r2SCAN gives K2O6PaPt in Fm-3m an avg. Im ε_inter for λ from 800 to 2500 nm of 0.49.